DFT results

crystal; space group; functional; remark; net magnetic moment μ [μ_B/atom]
FeO(OH); P21/c, #14; r2SCAN+U; -; 0.00
PaO2Cl; P21/c; r2SCAN; -; 0.00
Ho3Pt2Si3; Cmcm, #63; PBE; 4f moments left out; 0.00
Rb2PbO3; Cmc21, #36; r2SCAN; -; 0.00
ZrCu2Be2Si; Cmmm, #65; r2SCAN; -; 0.00
SmCd3; P63/mmc; PBEsol; 4f moments left out; 0.00
LiMnCl3; P1, #1; r2SCAN; -; 0.00
VTcI6; R3, #146; r2SCAN+rVV10; -; 0.00
Mg2FeTaO6; R3, #146; r2SCAN+U; -; 0.00
LuOF; F-43m, #216; r2SCAN; -; 0.00
CsCaCl3; R-3m, #166; r2SCAN+rVV10; -; 0.00
RbAlS2; I-42d; r2SCAN+rVV10; -; 0.00
Tl3MoCl5; Pc, #7; r2SCAN+U+rVV10; -; 0.00
Ba3Sr2F10; R-3m, #166; r2SCAN; -; 0.00
Ta6CoGe2; I422, #97; PBE; -; 0.00
TbCo4B4; P42/nmc, #137; PBE; 4f moments left out; 0.00
K2Be3SiAs4; Cm, #8; r2SCAN+rVV10; -; 0.00
FeHf2O5; Cmcm, #63; PBE; -; 0.00
LaRh2Ga2; P4/nmm, #129; r2SCAN; -; 0.00
SrMn2Ge2; I4/mmm, #139; r2SCAN; -; 0.00
PdBrCl; P21/c; r2SCAN+rVV10; -; 0.00
NbNiGa; Cmcm, #63; r2SCAN; -; 0.29
ZrSeS2; Pm, #6; r2SCAN+rVV10; -; 0.00
Ag2BiTeI3; Amm2; r2SCAN+rVV10; -; 0.00